Formula, Symmetry, Case, Functional, Remark, Isotropic ¹⁷O HFCC [MHz], "Axial component of the ¹⁷O hyperfine tensor, (A∥ − A_iso)/2 [MHz]"
monoclinic HfO2, P21/c, "In on Hf's site next to Sn on Hf's site, charge 0, spin 1/2, about C1 symmetry, nucleus: O with 2 Hf at 2.14 to 2.22 Å and 1 In at 2.22 Å, with the most spin", r2SCAN on HSE06 geometries, "a lower, rearranged state exists; in a test radical the isotropic part was over 25% off the all-electron value", -82.3, -104